Computed values

formula, case, functional, remark, thermodynamic threshold (T = 0 K) [eV]
gas-phase dissociative ionization e⁻ + Al(OEt)3 → Al(OEt)2⁺ (rearranged) + OEt + 2 e⁻, -, CCSD(T)//ωB97X-D3(BJ), not checked against measurements; a structure keeps a stray imaginary mode, 11.64
gas-phase dissociative ionization e⁻ + Fe(dmbd)(CO)3 → Fe(CO)3⁺ + dmbd + 2 e⁻, "dmbd: 2,3-dimethylbutadiene", r²SCAN-D4//ωB97X-D3(BJ), not checked against measurements, 10.61
gas-phase EI fragmentation WF4(NH2) + e⁻ → [WF3(NH2)]⁺ + F + 2e⁻, -, CCSD(T)//ωB97X-D3(BJ), not checked against measurements, 13.08
gas-phase dissociative electron attachment e⁻ + Sb(SiMe3)Cl2 → Sb(SiMe3)Cl + Cl⁻, -, r²SCAN-D4//ωB97X-D3(BJ), not checked against measurements, -0.21
the gas-phase dissociative ionization e⁻ + S(OiPr)2 → S(OiPr) + OiPr⁺ (rearranged) + 2 e⁻, -, B2GP-PLYP-D3(BJ)//ωB97X-D3(BJ), not checked against measurements, 8.31
gas-phase dissociative ionization e⁻ + AlMe2(SMe) → AlMe2 + SMe⁺ (rearranged) + 2 e⁻, -, B2GP-PLYP-D3(BJ)//ωB97X-D3(BJ), not checked against measurements, 11.81
gas-phase ion-pair formation e⁻ + Ru(NH2)(hfac)(CO)2 → Ru(NH2)(CO)2⁺ + hfac⁻ + e⁻, hfac: hexafluoroacetylacetonato, B2GP-PLYP-D3(BJ)//ωB97X-D3(BJ), not checked against measurements; a ground state's spin is unsure, 7.71
gas-phase ion-pair formation e⁻ + GaMe2(iPr-amd) → GaMe(iPr-amd)⁺ + CH3⁻ + e⁻, "iPr-amd: N,N'-diisopropylacetamidinato", PBE0-D3(BJ)//ωB97X-D3(BJ), not checked against measurements, 8.29
gas-phase dissociative electron attachment e⁻ + YCl2(OtBu) → YCl2⁻ + OtBu, -, B2GP-PLYP-D3(BJ)//ωB97X-D3(BJ), not checked against measurements, 3.68
gas-phase dissociative electron attachment e⁻ + ScEt2(OH) → ScEt2 + OH⁻, -, r²SCAN-D4//ωB97X-D3(BJ), not checked against measurements, 4.00
gas-phase dissociative ionization e⁻ + MgPhCl → MgCl⁺ + Ph + 2 e⁻, -, r²SCAN-D4//ωB97X-D3(BJ), not checked against measurements, 10.55
gas-phase electron-attachment dissociation of NbF5(NC5H5) into [NbF4(NC5H5)]⁻ + F, py: pyridine, r²SCAN-D4//ωB97X-D3(BJ), not checked against measurements, 4.30
gas-phase dissociative electron attachment e⁻ + LaCl2(OSiMe3) → LaCl2⁻ + OSiMe3, -, ωB97M-V//ωB97X-D3(BJ), not checked against measurements, 4.53
gas-phase ion-pair formation e⁻ + BBr₃(py) → BBr₃⁻ + pyridine⁺ + e⁻, py: pyridine, CCSD(T)//ωB97X-D3(BJ), not checked against measurements, 9.57
the gas-phase dissociative ionization e⁻ + Cr(C2Me2)(CO)4 → Cr(CO)4 + MeC≡CMe⁺ + 2 e⁻, C2Me2: 2-butyne, PBE0-D3(BJ)//ωB97X-D3(BJ), not checked against measurements, 11.24
gas-phase ion-pair formation e⁻ + AlCl2(dmp) → AlCl2⁻ + dmp⁺ (rearranged) + e⁻, dmp: 3-dimethylaminopropyl, CCSD(T)//ωB97X-D3(BJ), not checked against measurements, 7.42
the gas-phase dissociative electron attachment e⁻ + Pt(OH)(hfac) → Pt(hfac)⁻ + OH, hfac: hexafluoroacetylacetonato, B2GP-PLYP-D3(BJ)//ωB97X-D3(BJ), not checked against measurements; a ground state's spin is unsure, 1.38
dissociative ionization of gaseous Mn(NH2)(CO)3 by electron impact to give Mn(NH2)(CO)2 + CO⁺ + 2 e⁻, -, r²SCAN-D4//ωB97X-D3(BJ), not checked against measurements; a ground state's spin is unsure, 15.72
dissociative electron attachment to gas-phase La(NCO)3 forming NCO⁻ and La(NCO)2, -, CCSD(T)//ωB97X-D3(BJ), not checked against measurements, 1.67
gas-phase dissociative electron attachment e⁻ + AsMe2(OtBu) → AsMe2⁻ + OtBu, -, r²SCAN-D4//ωB97X-D3(BJ), not checked against measurements, 2.35
gas-phase dissociative ionization e⁻ + W(CO)5(NMe3) → W(CO)5 + NMe3⁺ + 2 e⁻, -, r²SCAN-D4//ωB97X-D3(BJ), not checked against measurements, 9.02
gas-phase ion-pair formation e⁻ + LaEt3 → LaEt2⁺ + C2H5⁻ + e⁻, -, ωB97M-V//ωB97X-D3(BJ), not checked against measurements, 7.59
gas-phase dissociative electron attachment e⁻ + MgCl(NEtMe) → Mg(NEtMe) + Cl⁻, -, B2GP-PLYP-D3(BJ)//ωB97X-D3(BJ), not checked against measurements, 1.30
gas-phase dissociative ionization e⁻ + MoCpMe(CO) → MoCp(CO) + CH3⁺ + 2 e⁻, -, CCSD(T)//ωB97X-D3(BJ), not checked against measurements; some of this molecule's thresholds have a large triples correction; a ground state's spin is unsure, 12.21
gas-phase dissociative ionization e⁻ + SiMe3(iBu) → SiMe3⁺ + iBu + 2 e⁻, -, CCSD(T)//ωB97X-D3(BJ), not checked against measurements, 10.07
gas-phase reaction e + GeCl3(OSiH3) → GeCl2(OSiH3) + Cl⁺ + 2e, -, CCSD(T)//ωB97X-D3(BJ), not checked against measurements, 16.85
gas-phase dissociative electron attachment e⁻ + Ni(Me-amd)2 → Ni(Me-amd) + Me-amd⁻, "Me-amd: N,N'-dimethylacetamidinato", ωB97M-V//ωB97X-D3(BJ), not checked against measurements, 1.92
gas-phase dissociative electron attachment e⁻ + AlMe2(NC4H8) → AlMe2⁻ + NC4H8, ligand: pyrrolidino, r²SCAN-D4//ωB97X-D3(BJ), not checked against measurements, 3.00
gas-phase reaction e + WCl4Br → WCl4 + Br⁺ + 2e, -, CCSD(T)//ωB97X-D3(BJ), not checked against measurements; some of this molecule's thresholds have a large triples correction, 13.78
the gas-phase ion-pair formation e⁻ + PH(NEt2)2 → PH(NEt2)⁻ + NEt2⁺ (rearranged) + e⁻, -, r²SCAN-D4//ωB97X-D3(BJ), not checked against measurements, 7.06
gas-phase dissociative electron attachment e⁻ + SbH(iPr)2 → Sb(iPr)2 + H⁻, -, B2GP-PLYP-D3(BJ)//ωB97X-D3(BJ), not checked against measurements, 2.24
dissociative ionization of gaseous FeF(CO)3 by electron impact to give FeF(CO)2 + CO⁺ + 2 e⁻, -, CCSD(T)//ωB97X-D3(BJ), not checked against measurements; some of this molecule's thresholds have a large triples correction; a ground state's spin is unsure; spin-contaminated, 14.93